{"formula": "CO(ads) → C(ads) + O(ads) on Mo(110)", "xc": "RPBE//rev-vdW-DF2", "remark": "not checked against measurements", "reaction energy for separately adsorbed reactants and products [eV]": -1.40}
{"formula": "the reaction CCCHCCC* → CCHCC* + C2* on Al/Ir-terminated IrAl(110)", "xc": "RPBE//rev-vdW-DF2", "remark": "not checked against measurements", "reaction energy for separately adsorbed reactants and products [eV]": 0.25}
{"formula": "decomposition of surface-bound BH₃ to surface-bound BH₂ and hydrogen adatom on Rh(111)", "xc": "r2SCAN+rVV10//rev-vdW-DF2", "remark": "not checked against measurements; the slab's lower magnetic state isn't used", "reaction energy for separately adsorbed reactants and products [eV]": -0.12}
{"formula": "bare β-Si3N4(0001)", "case": "etch step *NH2 + *NH → *N + NH3(g) (NH3 forming from NH2 and a neighbouring NH; once the site has reacted with 3 HF), 1.50 nm² cell", "xc": "RPBE//r2SCAN+rVV10", "remark": "not checked against measurements; the initial surface may have a lower form; the surface is metastable, as it has a lower form", "reaction energy including product desorption [eV]": 1.09, "reaction energy with the adsorbed products as the final state [eV]": -0.25}
{"formula": "bare TiN(100)", "case": "reaction [C2H3O2]* + MoO2Br2 → Br* + [C2H3O2]MoO2Br* at a full inhibitor layer of acetic acid (bound by AcOH → C2H3O2* + ½ H2; 5.6 per nm²), 1.78 nm² cell", "xc": "r2SCAN+rVV10", "remark": "not checked against measurements; in the adsorbed product the ligand only bridges to the surface", "final-state energy with products adsorbed, relative to reactants at infinite separation [eV]": -0.33}
{"formula": "reaction N₂H₄* + Cl* → NH₂NH* + HCl* on the Ir(111) surface", "xc": "rev-vdW-DF2", "remark": "not checked against measurements", "reaction energy for separately adsorbed reactants and products [eV]": 0.85}
{"formula": "the reaction Ru(C2H5)Cl(CO)3* → RuCl(CO)3* + C2H5* on Ru(0001)", "xc": "rev-vdW-DF2", "remark": "this method puts whole depositions too far uphill; a ligand is bound by another atom than usual", "reaction energy for separately adsorbed reactants and products [eV]": -0.71}
{"formula": "OH-terminated amorphous SiO₂ (4.1 OH nm⁻²)", "case": "reaction [C2H3O2]* + Mo(NMe2)4 → NMe2* + [C2H3O2]Mo(NMe2)3 (Mo(NMe2)4 = tetrakis(dimethylamido)molybdenum) at a full inhibitor layer of acetic acid (bound by AcOH + OH* → C2H3O2* + H2O; 3.4 per nm²), less one molecule per cell,, lateral cell area: 1.45 nm²", "xc": "HSE06-D3(BJ)//r2SCAN+rVV10", "remark": "not checked against measurements; one patch of a glass that a learned potential made; the slab has a lower form", "final-state energy with products adsorbed, relative to reactants at infinite separation [eV]": -0.80, "reaction energy from the separated reactants to the separated products [eV]": -0.05}
{"formula": "amorphous Al₂O₃ (7.2 OH/nm²)", "case": "etch step *Al + *OH + HF(g) + HF(g) → *Al-F + HF(g) + H2O(g) (HF turning OH into H2O, with a second HF as the proton's relay), lateral cell area of 1.11 nm²", "xc": "rev-vdW-DF2//r2SCAN+rVV10", "remark": "not checked against measurements; one patch of a glass that a learned potential made; the surface is metastable, as it has a lower form", "reaction energy from the separated reactants to the separated products [eV]": -0.63, "overall reaction energy at the most favorable site found, separated reactants to separated products [eV]": -0.68, "reaction energy to the adsorbed products, referenced to the separated reactants, excluding desorption [eV]": -1.58, "co-desorption energy of the two gaseous products [eV]": 0.96}
{"formula": "SiCl* + * → Cl* + Si* on Cu(111), with * a surface site", "xc": "rev-vdW-DF2", "remark": "not checked against measurements", "reaction energy for separately adsorbed reactants and products [eV]": 0.25}
{"formula": "surface reaction SiClF_ad → SiCl_ad + F_ad on Si-precovered, Si-terminated C54-TiSi₂(111) (17.6 Si_ad nm⁻²)", "case": "simulation cell of 1.36 nm² in the surface plane", "xc": "r2SCAN+rVV10//rev-vdW-DF2", "remark": "not checked against measurements; the surface itself rearranges; the layer rearranges into a lower form than its reference; an adsorbed state may be short-lived; the layer has a lower arrangement that the search missed; the search may have missed a lower arrangement of the layer", "reaction energy for separately adsorbed reactants and products [eV]": 0.27}
{"formula": "elementary step AlH(CH₃)₂* → Al(CH₃)₂* + H* over Al/Ni-terminated NiAl(110) with 12.8 Al adatoms per nm²", "case": "simulation cell of 0.94 nm² in the surface plane", "xc": "rev-vdW-DF2", "remark": "this method puts whole depositions too far uphill; an adsorbed state may be short-lived", "reaction energy for separately adsorbed reactants and products [eV]": 0.24}
{"formula": "4H-polytype SiC(0001) otherwise covered by H", "case": "reaction H(g) + CH3* → CH2* + H2(g) (abstraction by a radical) at a surface Si atom, with an H-terminated Si neighbour, 0.98 nm² supercell", "xc": "rev-vdW-DF2//r2SCAN+rVV10", "remark": "not checked against measurements", "reaction energy from separated reactants to separated products [eV]": -0.23}
{"formula": "reaction H2* + Cl* → HCl* + H* on Al-terminated θ-CuAl2(001)", "xc": "optB88-vdW//rev-vdW-DF2", "remark": "not checked against measurements", "reaction energy for separately adsorbed reactants and products [eV]": 1.40}
{"formula": "the reaction SiFI2* → SiI2* + F* on Ru/Si-terminated CsCl-type RuSi(110)", "xc": "optB88-vdW//rev-vdW-DF2", "remark": "not checked against measurements", "reaction energy for separately adsorbed reactants and products [eV]": 0.97}
{"formula": "reaction EtCpH* → (EtCp)* + H* on Co/Si-terminated CoSi2(110)", "case": "EtCpH: 1-ethylcyclopentadiene", "xc": "RPBE//rev-vdW-DF2", "remark": "not checked against measurements", "reaction energy for separately adsorbed reactants and products [eV]": -0.10}